With PET-MAD-S 1.6+D3(BJ) (machine-learned potential), we obtain for LiCaP in #189 a G_H of 43.14 GPa, an E_Hill of 101.3 GPa, a C11 of 94.46 GPa, a C12 of 21.70 GPa, a C13 of 28.16 GPa and a C33 of 127.4 GPa.
With MACE-MPA-0 (machine-learned potential), we obtain for Ba2SnS4 in #40 a G_H of 12.20 GPa, an E_Hill of 31.80 GPa, a Poisson's ratio (Hill) of 0.303, a v_L (polycrystal) of 3.313 km/s, a polycrystalline transverse sound velocity of 1.762 km/s and a Debye temperature (elastic) of 185.7 K.
Calculations on Pd5AuAg2 in P2/m with PET-OMat-S (machine-learned potential) yield a G_H of 45.03 GPa, an E_Hill of 122.1 GPa, a Poisson's ratio (Hill) of 0.356, a v_L (polycrystal) of 4.072 km/s, a polycrystalline transverse sound velocity of 1.926 km/s and a Debye temperature (elastic) of 255.2 K.
With PBEsol, we obtain for BaRhSiO6 in #149 (remark: doubtful) a G_H of 36.89 GPa, an E_Hill of 99.38 GPa, a C11 of 212.5 GPa, a C12 of 120.7 GPa, a C13 of 60.86 GPa and a C33 of 126.9 GPa.